DFT results

compound  symmetry  case  method  remark  surface energy per unit area [J m-2]
monoclinic Sr2AgAl  P21/m  (0 1 0) slab, 9.3 Å thick film  vdW-DF3-opt2  doubtful: it includes the strain energy of another functional's geometry  0.7
BaTiS4  C2/c  (001) surface, 8.3 Å film  PET-MAD-S 1.6 (machine-learned potential)  -  0.3
Y4N2S2Se  C2/m  (010) surface, 7.6 Å film  DFT (PBEsol)  -  1.2
rhombohedral LiVSe2  R3m  (11-20) slab, 16.8 Å thick film  SCAN+rVV10  doubtful: it includes the strain energy of another functional's geometry  0.9